Within r2SCAN+rVV10, the etch step *Al + *OH + HF(g) → *Al-F + H2O(g) (HF turning OH into H2O; once the site has reacted with 1 HF) on clean (0001)-oriented α-Al2O3 slab (1.37 nm² surface cell) (remark: a surface atom is also pulled from its site) is found to have a r(Al–F) for the newly formed bond, product of 1.64 Å.